Calculated properties

## hexagonal titanium hafnium silicide TiHfSi [P6_3/mmc], (0001) biaxial strain, ε_∥ = +2.4%, ε_⊥ = 0
DFT-PBEsol results
average nearest-neighbor distance: 2.699 Å
shortest Hf–X distance (X in the first shell): 2.787 Å
first-shell Hf bond distance (max.): 2.999 Å